ωB97M-V//r2SCAN+rVV10 gives the reaction C2H5* + H* → C2H6(g) (recombinative desorption) at two top atoms that face each other across a trough (In-C2H5 and Sb-H) on otherwise bare InSb(110) (1.80 nm² supercell) (remark: r2SCAN+rVV10 missed its lab check on barriers) an activation barrier of 1.17 eV and a reverse barrier (from the adsorbed products) of 2.49 eV.
r2SCAN+rVV10 gives a regular Sn-Al bond with added F near the interface of amorphous Al2O3 on SnO(001) (0.7 Å from interface 1 on the SnO side) (remark: one site in one model; the passivant doesn't stay bonded at the defect; not checked against measurements) a binding energy (positive if bound) relative to a free F atom (Fermi level at the VBM of SnO) of 4.69 eV, a binding energy (positive if bound) relative to a free F atom (Fermi level at mid-gap of SnO) of 4.69 eV and a binding energy (positive if bound) relative to a free F atom (Fermi level at the CBM of SnO) of 4.69 eV.
DFT-r2SCAN predicts that an O atom (bonded to 3 Ga; 2.49 Å from the defect) at an O vacancy with one H 4.0 Å away (charge +1; as H on metal; the missing O was bonded to 3 Ga; the metals nearest to the vacant site are Ga at 1.7 Å, Ga at 2.1 Å, Ga at 2.4 Å, Ga at 3.0 Å and Ga at 3.4 Å) in amorphous GaZnO_x (Ga/Zn = 5/1) (remark: not checked against measurements; a learned potential made the glass; includes a lasting rearrangement of the glass; without the cell's charged background, about 0.2 eV higher per unit of positive charge; with the core hole its sign may differ) has an initial-state O 1s binding-energy shift (relative to its element's mean in the defect-free film) of -0.01 eV and an initial-state O 1s binding-energy shift (relative to the same atom without the defect) of 0.50 eV.
HSE06//r2SCAN+rVV10 predicts that the removal of one surface atom as AlF3(g) on AlN(10-10), with one NH2 on each top Al and one H on each top N, after adsorbing 8.6 HF per nm² (0.93 nm² cell) (remark: not checked against measurements; a rebuilt layer, which a real surface needn't reach; an upper bound) has a removal energy (at the easiest site found, with any ligands taken from the surface) of 3.83 eV.
rev-vdW-DF2//r2SCAN+rVV10 gives the etch step (*Si)(*SiH)2Si• + SF4(g) → (*Si)(*SiH)2SiF + SF3(g) (the dangling bond taking F from SF4) on Si(110) with a single hydrogen atom chemisorbed on each first-layer silicon atom (cell area 1.25 nm²) (remark: not checked against measurements; a structure isn't fully relaxed) a reaction energy (from the separated reactants to the separated products) of -1.73 eV and a desorption energy of the gaseous product of 0.21 eV.
rev-vdW-DF2 gives Ir(CH2CHCH2)(CO)3 adsorbed on Ir(211) with a precoverage of 2.2 CH2CHCH2 nm⁻² (supercell area of 1.82 nm²) (remark: this method missed its lab check on clean surfaces; it may split as it lands) an adsorption energy (negative if bound) of -3.41 eV.
ωB97M-V/SMD//B3LYP-D4 predicts that the aqueous reaction H2O + H16Ge10O2 (SMILES [OH][Ge]1([OH])[GeH]2[GeH2][GeH]3[GeH2][GeH]([GeH2]2)[GeH2][GeH]1[GeH2]3) → H18Ge10O3 (SMILES [OH][Ge]([OH])([OH])[GeH]1[GeH2][GeH]2[GeH2][GeH2][GeH2][GeH]([GeH2]2)[GeH2]1) (undissociated molecules at 1 mol/L in pure water, no explicit solvent) (remark: checked against only a few measurements) has a Gibbs energy of reaction at 25 °C of 18.5 kJ/mol and an electronic energy of reaction of -5.0 kJ/mol.
r2SCAN with HSE06 band edges gives Na substituting for Si (NaSi) in zircon (ZrSiO4) (remark: the host's gap may be too narrow; the carriers probably lie mostly on the host's atoms) a transition level above valence band (+3/+2) of 0.90 eV, a transition level below conduction band (+3/+2) of 5.55 eV, a transition level above valence band (+2/+1) of 1.16 eV, a transition level below conduction band (+2/+1) of 5.29 eV, a transition level above valence band (+1/0) of 1.66 eV and a transition level below conduction band (+1/0) of 4.79 eV.
RPBE predicts that an isolated Hf adatom on the clean, W-terminated WC(0001) surface (remark: the same calculation in r2SCAN+rVV10 missed its lab check on metal adatoms) has an adsorption energy from the free atom (negative if bound) of -4.881 eV.
HSE06 ΔSCF on r2SCAN+rVV10 geometries gives a surface Hf atom (bonded to 4 O, and to C of the adsorbate; 0.8 Å below the adsorbate-free surface's top heavy atom) beside reacted AlEt3 (split into C4H10Al (on Hf and O) and C2H5 (on Hf)) on bare (001) surface of monoclinic HfO2 (adsorbed at an areal density of 0.95/nm²) (remark: its lab check passed, but had no case like this; the surface is metastable, as it has a lower form; its calibration, in a metal, may not carry over; other products may be lower; less sure for a transition metal in a compound) a core-level Hf 4f7/2 binding energy (from the vacuum level of the adsorbate-free surface, calibrated to one measured line) of 21.76 eV.
r2SCAN+rVV10 predicts that ferroelectric orthorhombic ZrO2 (space group Pca21) with 1.56% of the anion sites occupied by Se (unclamped Zr32O63Se supercell, homogeneous polarization inversion that interconverts the polar and nonpolar layers) (remark: this method missed its lab check; real films switch at far lower fields) has an intrinsic coercive field from the path's steepest slope (forward) of 10.2 MV/cm and an intrinsic coercive field from the path's steepest slope (backward) of 7.0 MV/cm.
r2SCAN+rVV10 gives Ta(NMe2)5 adsorbed on fluorinated bixbyite In2O3(111), with 3.4 bridging F per nm² (molecular adsorption, coverage 0.56 nm⁻²) (remark: a bond of the surface opens) a shortest bond from adsorbate N to surface In of 2.32 Å, a shortest bond from adsorbate Ta to surface F of 2.10 Å, a largest change in Ta-N bond length on adsorption of 0.356 Å and a largest change in C-N bond length on adsorption of 0.040 Å.
DFT-r2SCAN predicts that an O atom (bonded to 1 In and 2 Ga; 1.53 Å from the defect) at an O vacancy with one H 4.4 Å away (charge +1; as H on metal; the missing O was bonded to 1 In and 2 Ga; the metals nearest to the vacant site are Ga at 2.1 Å, Ga at 2.5 Å, In at 2.7 Å, In at 3.1 Å and Ga at 3.2 Å) in amorphous InGaO_x (In/Ga = 2/1) (remark: not checked against measurements; a learned potential made the glass; without the cell's charged background, about 0.2 eV higher per unit of positive charge; with the core hole its sign may differ) has an initial-state O 1s binding-energy shift (relative to its element's mean in the defect-free film) of 0.17 eV and an initial-state O 1s binding-energy shift (relative to the same atom without the defect) of 0.64 eV.
LAK with a full core hole on r2SCAN geometries gives an O atom (neighbours Ga at 1.81 Å (which has 4 O), Ga at 1.84 Å (4 O), Ga at 2.04 Å (3 O); 2.94 Å from the defect) at an O vacancy (charge 0; the missing O was bonded to 4 Ga; nearest metals Ga at 1.5 Å, Ga at 2.0 Å, Ga at 2.3 Å, Ga at 2.4 Å and Ga at 3.3 Å) in amorphous In-Ga oxide (In:Ga = 1:5) (1 eV broadening, energy scale calibrated to ZnO's measured peak) (remark: such values missed their lab check; a learned potential made the glass) an onset of the O K-edge absorption (where the cross-section reaches 0.25 Mb) of 532.14 eV, a centroid of the O K-edge absorption (over 528 to 548 eV) of 538.64 eV, a peak energy of the O K-edge absorption (1st of 2 peaks) of 535.3 eV and a peak energy of the O K-edge absorption (2nd of 2 peaks) of 546.4 eV.
optB88-vdW on rev-vdW-DF2 geometries predicts that an ordered monolayer of the carboxylic acid C19H38O2 (R-COOH → RCOO* + ½ H2, R = octadecyl) on bare CoSi2(111), ending in a Si-Co-Si trilayer (coverage 5.47 molecules nm⁻², 2 per surface cell) (remark: not checked against measurements) has a reaction energy per molecule (from the uncoated surface and the gas, negative if favourable) of -1.95 eV.
ωB97M-V//ωB97X-D3(BJ) predicts that the vapor-phase ligand metathesis of ReF6 with BH3 giving ReHF5 and BH2F (remark: not checked against measurements; strong spin-orbit coupling is left out) has a transition-state enthalpy at 298 K (relative to the separated reactants, doublet path, step 1 of 2) of 29.6 kJ/mol.